Calculated properties

monoclinic hafnium(IV) oxide (space group P2₁/c, #14), magnesium-for-hafnium substitution neighboring a titanium-for-hafnium substitution (Mg_{Hf}–Ti_{Hf}), net spin 1 μB at charge -1 and 0 μB at charge -2 | DD-r2SCAN (remark: one charge is never the lowest (negative U); such barriers missed their lab check, and real ones can be far lower) | classical capture barrier from the configuration-coordinate curves (electron capture at charge -1) 2.41 eV